Si(100)-(2×1):F with one F per dimer Si atom, one impact of a neutral 75 eV Ar atom, normal-incidence trajectory, lateral offset 1.31 Å from Si (2.5 Å below top) and 0.63 Å from Si (3.9 Å below top), T = 0 K, depths from the top host atom (positive into the slab)
functional: r2SCAN molecular dynamics
remark: one trajectory, not a mean
E_k(slab) after 21.3 fs: 0.46 eV
E_k(slab) after 24.8 fs: 0.53 eV
E_k(slab) after 39.1 fs: 21.37 eV
E_k(slab) after 44.2 fs: 53.74 eV
E_k(slab) after 208.9 fs: 9.51 eV
E_k(slab) after 349.6 fs: 5.18 eV

β-Si₃N₄(0001) with 6.0 nm⁻² surface Si–H species and 6.0 nm⁻² NH, one impact of a neutral 25 eV Ar atom, θ = 0°, impact point 0.1 Å from the uppermost Si atom, impact parameter 0.90 Å to an H at +1.0 Å and 0.10 Å to an Si at −0.1 Å relative to the top, T_s = 0 K, depth positive below the highest host atom, negative above
functional: r2SCAN molecular dynamics
remark: one trajectory, not a mean
E_k(slab) after 55.2 fs: 6.76 eV
E_k(slab) after 72.6 fs: 5.24 eV
E_k(slab) after 89.8 fs: 6.57 eV
E_k(slab) after 130.2 fs: 7.85 eV
E_k(slab) after 210.8 fs: 5.03 eV

uncovered W(110) substrate, one impact of a neutral 50 eV Ar atom, polar angle 30° from the surface normal, flight line 0.55 Å from W at the top and 0.63 Å from W 2.1 Å down from the top, slab temperature 0 K, depth = distance below the highest host atom, negative if above
functional: r2SCAN molecular dynamics
remark: one trajectory, not a mean
E_k(slab) after 111.5 fs: 6.49 eV
E_k(slab) after 363.5 fs: 4.80 eV